{"formula": "PSbSiZn", "sg": "No. 25", "xc": "revPBE", "Fermi-surface average of v_F [10⁵ m/s]": 3.104}
{"formula": "MoRe", "sg": "Pm-3m", "xc": "PW91", "remark": "doubtful: it includes the strain energy of another functional's geometry", "E_f [eV per atom]": 0.10}
{"formula": "ordered Si0.875Ge0.125", "sg": "No. 215", "case": "+1.2% biaxial strain in the (001) plane", "xc": "PBEsol", "calculated E_g [eV]": 0.20}
{"formula": "Sb3ScSe3Te3", "sg": "No. 160", "xc": "PBE+D3(BJ)", "atomic volume [Å³/atom]": 28.0}
{"formula": "Mn2Ni2N", "sg": "Cmmm", "case": "at 6 GPa", "xc": "PBE", "longest center-to-vertex distance in the Ni coordination polyhedron [angstrom]": 1.914, "volumetric strain [%]": -3.080}
{"formula": "Ga3N8Nb3", "sg": "No. 6", "case": "+2% biaxial strain in the (100) plane", "xc": "PBE", "longest center-to-vertex distance in the Ga coordination polyhedron [angstrom]": 2.013, "(100) out-of-plane strain [%]": -2.065}
{"formula": "Ga6P2As3Sb", "sg": "P3m1", "case": "on the lattice of In6P2As3Sb", "xc": "r2SCAN", "calculated E_g [eV]": 0.00}
{"formula": "ordered Hf0.5Zr0.5O2", "sg": "No. 115", "case": "-2.25% biaxial strain in the (001) plane", "xc": "PBE", "remark": "without LO-TO splitting", "highest phonon wavenumber at q = 0 (without LO–TO splitting) [cm⁻¹]": 688}